{"formula": "Zr5SnSb3", "sg": "P6_3/mcm", "xc": "r²SCAN", "electrons per atom (filled shells, Sb 5s)": 1.5, "band centre from the Fermi level (filled shells, Sb 5s) [eV]": -10.49, "electrons per atom (filled shells, Sb 5p)": 3.5, "band centre from the Fermi level (filled shells, Sb 5p) [eV]": -3.93}
{"formula": "Tb5C2Br9", "sg": "P2_1/c", "xc": "r2SCAN+rVV10", "remark": "4f levels left out", "energy above hull [meV/atom]": 0.0, "density [g/cm³]": 5.65}